Within DD-r2SCAN, Ti on Hf's site next to interstitial H in monoclinic HfO2 [P21/c] (net spin 1 μB at charge 0 and 0 μB at charge -1, in a metastable form at charge 0) (remark: one charge is never the lowest (negative U); a lower electronic state was found; one vibration describes it poorly; the host also self-traps holes; such values missed their lab check) is found to have a FWHM at 0 K of the luminescence from hole capture by a centre of charge -1 of 0.55 eV.

Within DFT-HSE06, Fe on Si's site in 3C-SiC [F-43m] (net spin 2 μB at charge +2 and 1 μB at charge +1) (remark: the spin is unsure; such values missed their lab check) is found to have a PL FWHM (0 K, electron capture, initial charge +2) of 0.30 eV.

A substitutional Na impurity at the Al site in α-aluminum oxide (spin state with total moment 2 μB for defect charge +2 and 3 μB for defect charge +1, metastable form of the defect at charge +1) was studied in DFT-HSE06 (remark: the spin is unsure; a lower electronic state was found; such values missed their lab check), where its PL FWHM (0 K, electron capture, initial charge +2) equals 1.54 eV.

Within DFT-r2SCAN, a complex of Pt at a substitutional site and F at an interstitial site in Si (silicon) (spin state with total moment 0 μB for defect charge +1 and 1 μB for defect charge 0, metastable form of the defect at charge +1) (remark: such values missed their lab check) is found to have a PL FWHM (0 K, electron capture, initial charge +1) of 0.10 eV and a FWHM at 0 K of the luminescence from hole capture by a centre of charge 0 of 0.10 eV.

A complex of a missing O atom and H at an interstitial site in HfZrO4 (HZO) [Pc] (O site, 2 Hf + 2 Zr neighbours at a mean 2.19 Å, net moment 0 μB at charge -1 and 1 μB at charge -2, metastable form at charge -2) was studied in DD-r2SCAN (remark: the host also self-traps holes; such values missed their lab check), where its FWHM at 0 K of the luminescence from hole capture by a centre of charge -2 equals 0.48 eV.

A substitutional Ni impurity at the Zr site in monoclinic zirconium dioxide [P21/c] (total magnetic moment 1 μB for q = +1 and 2 μB for q = 0) was studied in HISS (remark: the same atoms are lower as another defect; a lower electronic state was found; such values missed their lab check), where its PL FWHM (0 K, electron capture, initial charge +1) equals 0.66 eV.

A complex of a substitutional P impurity at the N site and H at an interstitial site in GaN (gallium(III) nitride) (spin state with total moment 1 μB for defect charge 0 and 0 μB for defect charge -1, metastable form of the defect at charge 0) was studied in DFT-r2SCAN (remark: one charge is never the lowest (negative U); such values missed their lab check), where its FWHM at 0 K of the luminescence from hole capture by a centre of charge -1 equals 0.34 eV.